formula, symmetry, functional, DOS at EF [per eV per atom]
SmRu3B2, P6/mmm, r²SCAN, 0.60
Cr3CP, Cmcm, r²SCAN, 0.23
Zn (zinc), P63/mmc, r²SCAN, 0.19
MnCo2Zn, P4/mmm, r²SCAN, 1.05
Sb2Br9, P-3m1, r²SCAN+rVV10, 0.27
MgPt9Zn2, P4/mmm, r²SCAN, 0.90
CoPt2, Cm, r²SCAN, 0.74
Sr4InBi8, Pmm2, r²SCAN+rVV10, 0.33
TlI2Br6, C2/c, r²SCAN+rVV10, 0.32
Ta3B2As, P63/mmc, r²SCAN, 0.19
RaNp2F11, Ibam, r²SCAN+U, 0.75
Nb2FeB2, Immm, r²SCAN, 0.34